Calculated properties

formula  symmetry  method  remark  mixing enthalpy with respect to Cm Au2HgSiSSe3 and Cm Au2HgSiSTe3 [meV per atom]
Au2HgSiSTe2Se  Cm, #8  sX-LDA  doubtful: it includes the strain energy of another functional's geometry  4.579